* amorphous SiO2 with a surface OH concentration of 4.1 × 10¹⁴ cm⁻², etch step (*O)Si(OH)3 + H2O(g) + H2O(g) → *OH + H2O(g) + Si(OH)4(g) (H2O breaking the last Si-O back bond, with a second H2O as the proton's relay; once the site has reacted with 2 H2O), Si site with initial Si-O bond lengths of 1.62, 1.63, 1.63 and 1.63 Å, cleavage of the 1.63 Å bond, 1.45 nm² surface cell: r2SCAN+rVV10 (remark: one patch of a glass that a learned potential made; one site of one small amorphous model; the surface is metastable, as it has a lower form) length of the new O-H bond in the product 0.97 Å